DFT results

oxygen vacancy in amorphous In–Ga–Zn–O (In:Ga:Zn = 4:1:1); r²SCAN (remark: a learned potential made the glass; not checked against measurements; the RPA puts such levels lower in energy; some of its traps are shallow in r2SCAN, and may ionise in a larger cell); standard deviation over samples of the transition level (+2/0, between each charge's most stable site): 0.14 eV
Pd/Si-terminated Fe2P-type Pd2Si(10-10) with a flat, clean surface, primitive surface cell; PBEsol + Boltzmann transport (remark: the same calculation in r2SCAN missed its lab check on pure metals); diffuseness 1 - p of electron scattering (share of drift momentum lost, 0 if specular): 0.378; added resistivity times thickness per surface of a thick film (averaged over current directions): 11.75 μΩ cm nm; added resistivity times thickness per surface of a thick film (current along [0001]): 5.34 μΩ cm nm; added resistivity times thickness per surface of a thick film (current along [1-210]): 18.09 μΩ cm nm; diffuseness 1 - p of electron scattering (share of drift momentum lost, 0 if specular) (before relaxation): 0.377; added resistivity times thickness per surface of a thick film (if it were fully diffuse): 31.06 μΩ cm nm
bare Cu(111), reaction nPrCOOH → C4H7O2* + H* (by O-H scission; nPrCOOH = butanoic acid), 0.88 nm² cell; rev-vdW-DF2//r²SCAN+rVV10 (remark: r2SCAN+rVV10 missed its lab check on barriers); activation barrier (from the adsorbed state): 0.73 eV; transition-state energy (relative to the separated reactants): 0.14 eV
amorphous InZnO_x (In/Zn = 5/1), O atom (neighbours In at 2.10 Å (which has 5 O), In at 2.13 Å (5 O), In at 2.14 Å (5 O), Zn at 2.41 Å (5 O); 2.88 Å from the defect) at an O vacancy holding one H (charge +1; as H on metal; the missing O was bonded to 4 In; nearest metals In at 2.0 Å, In at 2.2 Å, In at 2.8 Å, In at 3.0 Å and In at 3.6 Å); r²SCAN ΔSCF (remark: not checked against measurements; a learned potential made the glass; without the cell's charged background, about 0.2 eV higher per unit of positive charge); core-level O 1s binding-energy shift (relative to its element's mean in the defect-free film): 0.13 eV
the reaction HCO* → CH* + O* on Co/Si-terminated CoSi(100); RPBE//rev-vdW-DF2; activation barrier from the adsorbed reactant: 0.93 eV
the gas-phase dissociation AlCl2Br⁻ → AlClBr + Cl⁻; ωB97M-V//ωB97X-D3(BJ) (remark: not checked against measurements); dissociation energy at 0 K: 2.70 eV
Al-doped polar orthorhombic Hf0.5Zr0.5O2 (Pca2₁) with Al on 6.25% of cation sites and charge-compensating vacancies on 1.56% of O sites, stress-free, one quasi-random Hf15Zr15Al2O63 cell, single domain, axis 1 the long one and 3 along the polarization as counted from fluorite; HSE06 (remark: not checked against measurements); elastic constant C11: 301 GPa; elastic constant C22: 397 GPa; elastic constant C33: 404 GPa; elastic constant C23: 132 GPa; elastic constant C13: 86 GPa; elastic constant C12: 118 GPa
monoclinic (P21/c) HfO2 with La on 6.25% of the cation sites and Ta on 6.25% of the cation sites, clamped to the polar phase's (001) plane at -2% biaxial strain, in its own lowest orientation, one quasi-random Hf28La2Ta2O64 cell; r²SCAN (remark: not checked against measurements); mean static permittivity (at fixed strain): 18.9; static permittivity normal to the film (at fixed strain, with its long axis along the film's normal and its twofold axis in the film's plane): 15.8; mean optical permittivity: 4.62; lowest principal static permittivity (at fixed strain): 15.4; middle principal static permittivity (at fixed strain): 19.7; highest principal static permittivity (at fixed strain): 21.7
[TiF(OH)(H2O)4]²⁺(aq) + HF(aq) ⇌ [TiF2(H2O)4]²⁺(aq) + H2O; r²SCAN-D4/SMD//B3LYP-D4 with no outer waters (remark: not checked against measurements, and ωB97M-V/SMD's mean absolute error on binding constants is 8.1 log units); log10 of the equilibrium constant at 25 °C: 2.7
SiHCl(ads) → SiH(ads) + Cl(ads) on Si-terminated C54-phase TiSi2(111); harmonic transition-state theory on optB88-vdW//rev-vdW-DF2 (remark: the same calculation in rev-vdW-DF2 missed its lab check on barriers; no saddle, as the path falls straight to the products); log10 of the forward rate constant in s⁻¹ (200 °C): 6.4; log10 of the forward rate constant in s⁻¹ (300 °C): 7.4; log10 of the forward rate constant in s⁻¹ (400 °C): 8.1; log10 of the backward rate constant in s⁻¹ (300 °C, per site at unit coverages): 9.7
c-Si, substitutional Au adjacent to substitutional In (Au_{Si}–In_{Si}), net spin 2 μB at charge 0 and 1 μB at charge -1; r²SCAN + one-dimensional multiphonon theory with HSE06 coupling (remark: the spin is unsure; a lower electronic state was found; from an extrapolated curve; other routes probably dominate; such values missed their lab check badly, and real capture can be far faster); direct multiphonon capture cross-section at 300 K (electron capture at charge 0): 7.7e-20 cm²
α-cristobalite SiO2(101) slab with single (Q3) silanols at a coverage of 4.9 nm⁻², O atom (in a molecule with no bond to the surface; bonded to H and O; accepting an H bond from O, donating an H bond to O) of intact adsorbed H2O2, coverage 0.61 per nm²; r²SCAN on r²SCAN+rVV10 geometries (remark: less sure, as electrons probably drifted into a level that the hole pulls down); Bader charge of O (with the core hole, counting its charge): -0.39 e; adsorbate's gain of Bader electrons with the core hole (which overstates the charge transfer): 0.23
InGaZnO4 in the amorphous phase, In atom (bonded to 5 O and 1 H; to 6 O without the defect; 2.16 Å from the defect) at an O vacancy holding two H (charge +2; as one H on metal and a hydroxyl; the missing O was bonded to 3 In and 1 Zn; nearest metals Zn at 1.7 Å, In at 2.2 Å, In at 2.3 Å, In at 2.5 Å and Zn at 3.0 Å); r²SCAN (remark: such values missed their lab check, which had only other elements; a learned potential made the glass); quadrupole coupling C_Q of ¹¹⁵In: -198 MHz; field-gradient asymmetry η: 0.09
V2AlC MAX phase, r2SCAN structure; r²SCAN; ballistic conductance per area (across the (0001) plane): 0.332 ×10¹⁵ S/m²; ballistic conductance per area (across the (10-10) plane): 0.758 ×10¹⁵ S/m²; ballistic conductance per area (across the (11-20) plane): 0.757 ×10¹⁵ S/m²; ballistic conductance per area (across the (10-11) plane): 0.749 ×10¹⁵ S/m²
individual Ni atom on an uncovered GaN(10-10) substrate; rev-vdW-DF2 (remark: the same calculation in r2SCAN+rVV10 missed its lab check on metal adatoms; the program warned about an electronic state; functionals disagree on its spin); adsorption energy from the free atom (negative if bound): -3.026 eV
single oxygen vacancy flanked by 2 N that substitute for 2 O, near the interface of amorphous HfO2 on amorphous In3GaZn2O8, 0.5 Å into the amorphous In3GaZn2O8 from interface 1; r²SCAN (remark: one site in one model; a metastable level in HSE06; the glass itself may hold the carrier; the same calculation in HSE06 missed its lab check); transition level above valence band of amorphous In3GaZn2O8 (+1/0): 0.57 eV
isolated system of one neutral helium atom and one neutral antimony atom, lowest electronic state found, classical scattering by the repulsive part of the potential, by centre-of-mass energy; scalar-relativistic Hartree-Fock (remark: not checked against measurements); momentum-transfer cross section (at 100 eV): 1.85 Å²; momentum-transfer cross section (at 300 eV): 0.906 Å²; momentum-transfer cross section (at 1000 eV): 0.364 Å²; momentum-transfer cross section (at 3000 eV): 0.135 Å²
amorphous HfO2 film surface with an areal OH density of 6.7/nm², H2O adsorbed on a full inhibitor layer of butylamine (bound by BuNH2 + OH* → C4H10N* + H2O; 4.2 per nm²), 1.19 nm² cell; r²SCAN+rVV10 (remark: this method missed its lab check on layers' densities and losses; one patch of a glass that a learned potential made); molecular adsorption energy (negative if bound): -0.87 eV
gas-phase dissociative electron attachment e⁻ + Hf(NMe2)3(OEt) → Hf(NMe2)3⁻ + OEt; r²SCAN-D4//ωB97X-D3(BJ) (remark: not checked against measurements; a structure keeps a stray imaginary mode); thermochemical threshold energy at 0 K: 4.94 eV
WO2F* on Si-terminated t-WSi2(112); detailed balance with unit sticking on optB88-vdW//rev-vdW-DF2 (remark: the same calculation in rev-vdW-DF2 missed its lab check on binding energies); log10 of the desorption rate constant in s⁻¹ (200 °C): -28.6; log10 of the desorption rate constant in s⁻¹ (300 °C): -20.3; log10 of the desorption rate constant in s⁻¹ (400 °C): -14.5
bare W(110) surface, bis(ethylcyclopentadienyl)ruthenium adsorbed on a full inhibitor layer of pyridine (bound by pyridine → C5H4N* + ½ H2; 4.7 per nm²), 1.48 nm² cell; optB88-vdW//r²SCAN+rVV10 (remark: not checked against measurements); molecular adsorption energy (negative if bound): -0.89 eV
CaZn2 [Imma, no. 74], r2SCAN structure, axes a < b < c; PBEsol; product ρλ of resistivity and mean free path (constant mean free path, along a): 13.5 ×10⁻¹⁶ Ω m²; product ρλ of resistivity and mean free path (constant mean free path, along b): 15.9 ×10⁻¹⁶ Ω m²; product ρλ of resistivity and mean free path (constant mean free path, along c): 14.7 ×10⁻¹⁶ Ω m²; product ρλ of resistivity and mean free path (constant mean free path, from the conductivity's mean over directions): 14.6 ×10⁻¹⁶ Ω m²
4H-SiC, Cu replacing C (Cu_{C}), on the 2a site with 4 Si neighbours at a mean 1.89 Å; r²SCAN with HSE06 band edges (remark: less sure for a partly filled d or f shell; the host's gap may be too narrow; this method missed its lab check); transition level above valence band (+1/0): 1.87 eV; transition level below conduction band (+1/0): 1.27 eV; transition level above valence band (0/-1): 2.69 eV; transition level below conduction band (0/-1): 0.45 eV
decomposition of surface-bound SiCl3CH3 to surface-bound SiCl2CH3 and chlorine adatom on Ni(111); rev-vdW-DF2 (remark: this method missed its lab check); activation barrier from the adsorbed reactant: 0.41 eV; energy of the transition state relative to the gas-phase reactant: -0.08 eV
aqueous reaction with reactants HCl and Si(NH2)3(NHSiH3) and products SiH3(NH2) and SiCl(NH2)3, undissociated molecules at 1 mol/L in pure water, no explicit solvent; DLPNO-CCSD(T)/CBS//B3LYP-D4 plus ωB97M-V/SMD solvation (remark: checked against only a few measurements); Gibbs energy of reaction at 25 °C: -42.3 kJ/mol
interstitial O atom in the vicinity of the a-Al2O3/a-InGaZnO4 interface, 1.5 Å into the amorphous InGaZnO4 from interface 1, bonded to 1 O at charge +2, bonded to 1 Al + 1 Ga at charge -2; HSE06 (remark: one site in one model; shallow levels aren't counted; includes a wider rearrangement of the stack; the defect moves or rebonds away from this site; its depth differs with its charge); stable charge with the Fermi level at the VBM of amorphous InGaZnO4: 2 e; stable charge with the Fermi level at the CBM of amorphous InGaZnO4: -2 e
nitrogen substituting for oxygen in amorphous indium gallium zinc oxide (In:Ga:Zn = 3:1:2), charge 0, with N bonded to Zn at 1.92 Å, Zn at 1.92 Å, In at 2.07 Å; r²SCAN (remark: a learned potential made the glass); Bader charge of that N: -1.13 e
SiO2 on strained Si0.75Ge0.25(001), lattice-matched in-plane to Si, Si dangling bond (backed by two Si and one Ge, a model of the Pb1 centre) near the interface, 1.0 Å into the Si0.75Ge0.25 from interface 1, total charge 0, reaction: Si-H + H2O → Si-OH + H2; RPBE (remark: one path at one site in one model; the products have a lower arrangement; not checked against measurements); energy of the final state relative to the neutral passivated site alone and H2O in the gas: 1.14 eV
BN [F-43m], in shear on (111) along [11-2], other stresses relaxed; PBEsol; true shear stress (at 21% shear strain): 52.7 GPa; true shear stress (at 24.5% shear strain): 57.8 GPa; true shear stress (at 28% shear strain): 62.0 GPa; true shear stress (at 31.5% shear strain): 65.3 GPa; true shear stress (at 35% shear strain): 67.7 GPa; true shear stress (at 35.9% shear strain): 67.7 GPa
gaseous Hf(NEtMe)⁺, singlet, cation of: (ethylmethylamido)hafnium; ωB97X-D3(BJ); zero-point energy: 3.011 eV
Co [P6_3/mmc, no. 194], bound vacancy–boron pair, ferromagnetic, B next to 12 Co; RPBE (remark: rough, from a coarse k-mesh); relaxation volume: -6.0 Å³
breaking of the Ge-Si bond in a cluster model of SiGe, Ge(OH)3-SiH3, on reaction with HF in the aqueous phase, 3 further explicit waters, etchant at 1 mol/L, associative path; ωB97M-V/C-PCM//B3LYP-D4 (remark: this method missed its lab check; in ωB97M-V/SMD it lies below a neighboring minimum, so is no barrier from that side); Gibbs energy of the first transition state relative to the separated reactants (Ge-F forms and 2 H transfers, 25 °C): 44.4 kJ/mol; Gibbs energy of the second transition state relative to the separated reactants (Ge-Si breaks, 25 °C): 173.2 kJ/mol; Gibbs energy of the third transition state relative to the separated reactants (2 H transfers, 25 °C): 178.1 kJ/mol